Simulation summary

According to LAK on r2SCAN geometries, an H atom (neighbours Zn at 1.66 Å (which has 3 O), In at 2.00 Å (4 O); nearest O at 2.69 and 2.78 Å) at an O vacancy holding one H (charge +1; as H on metal; the missing O was bonded to 3 In and 1 Zn; nearest metals Zn at 1.8 Å, In at 2.1 Å, In at 2.4 Å, In at 2.5 Å and Ga at 3.6 Å) in InGaZnO4 in the amorphous state (remark: such values missed their lab check, which had only other elements; a learned potential made the glass) has a ²H NMR quadrupolar coupling parameter C_Q of 0.073 MHz and an asymmetry parameter of the nuclear quadrupole interaction of 0.05.